a parallel bilayer of GaSe-type AlS on PtS2 in AbC CaaC stacking, sites lettered from the bottom, anions in capitals, strained to a common lattice | HSE06-D3(BJ) on r2SCAN+rVV10 geometries (remark: not checked against measurements; sensitive to the layer spacing, which this method didn't relax) | energy relative to AbC AbbA stacking: 110.18 meV per unit cell
a parallel bilayer of GaSe-type InS on SnSe2 in AbC BccB stacking, sites lettered from the bottom, anions in capitals, strained to a common lattice | rev-vdW-DF2 (remark: not checked against measurements; sensitive to the choice of valence shells) | energy relative to AbC AbbA stacking: 6.49 meV per unit cell | vertical separation between the closest atomic planes of neighboring layers: 3.010 Å
bilayer of GaSe-type GaInS2 (S-In-Ga-S from the bottom) on HfSe2 with its upper layer shifted 1/6 of the cell's long diagonal from AbC CaaC stacking, sites lettered bottom to top, anions in capitals, strained to a common lattice, AbC AbbA at 1/3 | r2SCAN+rVV10 (remark: not checked against measurements) | energy relative to AbC AbbA stacking: 46.88 meV per unit cell | vertical separation between the closest atomic planes of neighboring layers: 3.456 Å | change in electrostatic potential from the bottom vacuum to the top vacuum: 411.2 mV
bilayer of GaSe-type GaInS2 (S-In-Ga-S from the bottom) on ZrS2 midway between AbC AbbA and AbC BccB stacking, stacking order: bottom → top, anions: uppercase, in-plane lattices: strained to match | rev-vdW-DF2 (remark: not checked against measurements) | energy relative to AbC AbbA stacking: 20.62 meV per unit cell | vertical separation between the closest atomic planes of neighboring layers: 3.082 Å | change in electrostatic potential from the bottom vacuum to the top vacuum: 389.6 mV
bilayer of GaSe-type GaInS2 (S-Ga-In-S from the bottom) on PtSe2 in AbC BccB stacking, stacking order: bottom → top, anions: uppercase, in-plane lattices: strained to match | HSE06-D3(BJ) on r2SCAN+rVV10 geometries (remark: not checked against measurements; sensitive to the layer spacing, which this method didn't relax) | energy relative to AbC AbbA stacking: 18.59 meV per unit cell
heterobilayer of parallel GaSe-type AlSe stacked on SnS₂ in the AbC BccB configuration, stacking order: bottom → top, anions: uppercase, in-plane lattices: strained to match | optB86b-vdW (remark: not checked against measurements; sensitive to the choice of valence shells) | energy relative to AbC AbbA stacking: 2.84 meV per unit cell | vertical separation between the closest atomic planes of neighboring layers: 3.124 Å
bilayer of GaSe-type GaInSe2 (Se-Ga-In-Se from the bottom) on ZrSe2 with its upper layer shifted 5/12 of the cell's long diagonal from AbC CaaC stacking, sites lettered bottom to top, anions in capitals, strained to a common lattice, AbC AbbA at 1/3 | r2SCAN+rVV10 (remark: not checked against measurements) | energy relative to AbC AbbA stacking: 11.91 meV per unit cell | vertical separation between the closest atomic planes of neighboring layers: 3.212 Å | change in electrostatic potential from the bottom vacuum to the top vacuum: -231.2 mV
bilayer of GaSe-type GaInS2 (S-In-Ga-S from the bottom) on SnSe2 in AbC BccB stacking, stacking order: bottom → top, anions: uppercase, in-plane lattices: strained to match | rev-vdW-DF2 (remark: not checked against measurements; sensitive to the choice of valence shells) | energy relative to AbC AbbA stacking: 6.10 meV per unit cell | vertical separation between the closest atomic planes of neighboring layers: 3.059 Å
bilayer of GaSe-type Ga2SSe (S-Ga-Ga-Se from the bottom) on HfS2 in AbC CaaC stacking, stacking order: bottom → top, anions: uppercase, in-plane lattices: strained to match | DFT-LDA (remark: not checked against measurements) | energy relative to AbC AbbA stacking: 65.54 meV per unit cell | vertical separation between the closest atomic planes of neighboring layers: 3.536 Å | change in electrostatic potential from the bottom vacuum to the top vacuum: 361.0 mV